Computed values

Compound	Symmetry	Functional	Remark	Result
BaTiRuO6	P312	r2SCAN meta-GGA	elastically unstable	elastic modulus c11 169 GPa; elastic modulus c12 127 GPa; elastic modulus c13 51.2 GPa; elastic modulus c33 96.0 GPa; elastic modulus c44 23.3 GPa; elastic modulus c15 -29.4 GPa
MgFe3Cr8O16	P-4m2	r²SCAN+U	-	elastic modulus c11 296 GPa; elastic modulus c12 113 GPa; elastic modulus c13 157 GPa; elastic modulus c33 281 GPa; elastic modulus c44 90.7 GPa; elastic modulus c66 39.7 GPa
HfTiTa2B4	Pmm2, orthorhombic	r2SCAN meta-GGA	-	elastic modulus c44 215 GPa; elastic modulus c55 200 GPa; elastic modulus c66 251 GPa
ZrTi2Rh3	P4/mmm, tetragonal	r2SCAN meta-GGA	-	elastic modulus c11 243 GPa; elastic modulus c12 164 GPa; elastic modulus c13 140 GPa; elastic modulus c33 320 GPa; elastic modulus c44 56.3 GPa; elastic modulus c66 55.8 GPa
Ti6Al2P	P-62m, hexagonal	r2SCAN meta-GGA	-	elastic modulus c11 237 GPa; elastic modulus c12 75.4 GPa; elastic modulus c13 100 GPa; elastic modulus c33 178 GPa; elastic modulus c44 96.9 GPa
HfZrAu2Ga2	P-6m2, hexagonal	r2SCAN meta-GGA	-	elastic modulus c11 258 GPa; elastic modulus c12 131 GPa; elastic modulus c13 83.3 GPa; elastic modulus c33 195 GPa; elastic modulus c44 83.1 GPa
Nb2Te	C2/m, monoclinic	r2SCAN meta-GGA	-	elastic modulus c44 63.3 GPa; elastic modulus c55 4.9 GPa; elastic modulus c66 63.8 GPa; elastic modulus c15 -21.6 GPa; elastic modulus c25 10.0 GPa; elastic modulus c35 -20.8 GPa
Sc6S5	C2/m	r2SCAN meta-GGA	-	elastic modulus c46 19.1 GPa
C4H5N9Zn	P21/c	r²SCAN+rVV10	-	elastic modulus c44 9.5 GPa; elastic modulus c55 11.2 GPa; elastic modulus c66 5.4 GPa; elastic modulus c15 -5.6 GPa; elastic modulus c25 -10.0 GPa; elastic modulus c35 -5.4 GPa
LaGaAl3	I4mm, tetragonal	r2SCAN meta-GGA	-	elastic modulus c11 105 GPa; elastic modulus c12 58.7 GPa; elastic modulus c13 58.8 GPa; elastic modulus c33 120 GPa; elastic modulus c44 38.3 GPa; elastic modulus c66 50.8 GPa
Sc4Pt2CuAu	R-3m, rhombohedral	r2SCAN meta-GGA	-	elastic modulus c11 188 GPa; elastic modulus c12 104 GPa; elastic modulus c13 96.4 GPa; elastic modulus c33 169 GPa; elastic modulus c44 39.4 GPa; elastic modulus c14 -8.9 GPa
Zr4GaC2As	P-6m2, hexagonal	r2SCAN meta-GGA	-	elastic modulus c11 267 GPa; elastic modulus c12 81.7 GPa; elastic modulus c13 97.8 GPa; elastic modulus c33 245 GPa; elastic modulus c44 105 GPa
LaMgCu	C2/m, monoclinic	r2SCAN meta-GGA	-	elastic modulus c44 30.0 GPa; elastic modulus c55 14.5 GPa; elastic modulus c66 29.4 GPa; elastic modulus c15 4.3 GPa; elastic modulus c25 0.1 GPa; elastic modulus c35 -8.1 GPa
CaLa2Ni4Al2	C2/m, monoclinic	r2SCAN meta-GGA	-	elastic modulus c11 100 GPa; elastic modulus c12 56.3 GPa; elastic modulus c13 58.0 GPa; elastic modulus c22 132 GPa; elastic modulus c23 59.3 GPa; elastic modulus c33 119 GPa
Cs2Te5	Cmcm, orthorhombic	r²SCAN+rVV10	-	elastic modulus c44 4.5 GPa; elastic modulus c55 18.5 GPa; elastic modulus c66 3.2 GPa
CrN2	P6_3/mmc, hexagonal	r2SCAN meta-GGA	-	elastic modulus c11 550 GPa; elastic modulus c12 174 GPa; elastic modulus c13 150 GPa; elastic modulus c33 1225 GPa; elastic modulus c44 254 GPa
Co2MnO6	P-1, triclinic	r²SCAN+U+rVV10	-	elastic modulus c24 -52.1 GPa; elastic modulus c25 -2.5 GPa; elastic modulus c26 2.9 GPa; elastic modulus c34 -90.7 GPa; elastic modulus c35 -5.1 GPa; elastic modulus c36 3.7 GPa
BaCuSn2	Cmcm, orthorhombic	r2SCAN meta-GGA	-	elastic modulus c11 65.1 GPa; elastic modulus c12 34.6 GPa; elastic modulus c13 33.3 GPa; elastic modulus c22 84.5 GPa; elastic modulus c23 42.7 GPa; elastic modulus c33 91.0 GPa
Ca8Mg2Ga	C2/m, monoclinic	r2SCAN meta-GGA	-	elastic modulus c44 15.9 GPa; elastic modulus c55 9.0 GPa; elastic modulus c66 12.7 GPa; elastic modulus c15 -4.3 GPa; elastic modulus c25 0.9 GPa; elastic modulus c35 2.7 GPa
C10H8O3	P-1, triclinic	r²SCAN+rVV10	-	elastic modulus c11 29.3 GPa; elastic modulus c12 10.8 GPa; elastic modulus c13 6.9 GPa; elastic modulus c22 23.4 GPa; elastic modulus c23 13.5 GPa; elastic modulus c33 19.4 GPa
Y7Ir2Te2	Imm2, orthorhombic	r2SCAN meta-GGA	-	elastic modulus c11 126 GPa; elastic modulus c12 51.2 GPa; elastic modulus c13 52.2 GPa; elastic modulus c22 112 GPa; elastic modulus c23 44.7 GPa; elastic modulus c33 87.8 GPa
ZrNi2P2	I4/mmm, tetragonal	r2SCAN meta-GGA	-	elastic modulus c11 317 GPa; elastic modulus c12 94.5 GPa; elastic modulus c13 152 GPa; elastic modulus c33 271 GPa; elastic modulus c44 47.8 GPa; elastic modulus c66 76.5 GPa
FeIr3Ga2	P4/mmm, tetragonal	r2SCAN meta-GGA	-	elastic modulus c11 343 GPa; elastic modulus c12 207 GPa; elastic modulus c13 206 GPa; elastic modulus c33 343 GPa; elastic modulus c44 107 GPa; elastic modulus c66 121 GPa
CsTiI3	C2/c, monoclinic	r²SCAN+U+rVV10	-	elastic modulus c44 1.9 GPa; elastic modulus c55 2.1 GPa; elastic modulus c66 10.4 GPa; elastic modulus c15 -0.3 GPa; elastic modulus c25 -0.1 GPa; elastic modulus c35 1.1 GPa